DFT results

Hf2SnPtSe8 in P2/m by HSE06+D3(BJ) -> formation enthalpy -0.91 eV atom⁻¹
LuScSe2O6F2 in Pm by PBEsol -> static dielectric constant 10.2